DFT results

Formula; Method; Remark; Nb-C distance in the transition state (breaking bond) [Å]; Magnitude of the transition state's imaginary frequency (rigid slab) [cm-1]; Net Bader charge on the adsorbate in the transition state [e]; Zero-point correction to the forward barrier [eV]
reaction NbCp(CO)2* → NbCp(CO)* + CO* on Si-terminated NbSi2(10-12); rev-vdW-DF2; the surface itself rearranges; 2.37; 147; -1.57; -0.02